First-principles data

compound, space group, system, method, remark, result
KAgCdSe2, "P-1, no. 2", "Li_{Ag} (site 2 of 2), site fraction 1/6", HSE06 hybrid DFT, -, calculated largest gap near EF 2.489 eV; calculated gap between the highest occupied and lowest unoccupied levels 2.489 eV
ZrMn6GaGe5, "P-6m2, no. 187", "Al_{Ge} (site 4 of 4), site fraction 1/15", r2SCAN+rVV10, -, energy of substitution 0.16 eV
ordered TiTa0.75Nb0.25C2, "C2/m, no. 12", -, HSE06 hybrid DFT, -, E_form -0.93 eV per atom
V5Al4, "I4/mmm, no. 139", -, DFT (PBEsol), -, stiffness matrix element C33 195.3 GPa; stiffness matrix element C44 128.7 GPa; Voigt-Reuss-Hill Poisson ratio ν_VRH 0.271; polycrystalline longitudinal sound velocity 7.316 km s⁻¹; transverse sound velocity vt of the polycrystalline aggregate 4.099 km s⁻¹; Debye temperature (elastic) 564.6 K
Sc4Ir3, "R-3m, no. 166", -, mBEEF, doubtful: it includes the strain energy of another functional's geometry, E_form -0.91 eV per atom
K3Ta2FeO9, "P-3m1, no. 164", -, r2SCAN+rVV10, -, largest on-site spin moment 2.367 μB
La6AuGa, "C2/m, no. 12", "In_{Ga}, site fraction 1/4", r2SCAN meta-GGA, "doubtful: the cells may differ in a second way, such as a distortion that only some of them made, so their differences needn't come from the stated change", energy of substitution 0.23 eV
YPd2Sn, Fm-3m, -, HSE06 hybrid DFT, doubtful: it includes the strain energy of another functional's geometry, E_form -1.07 eV per atom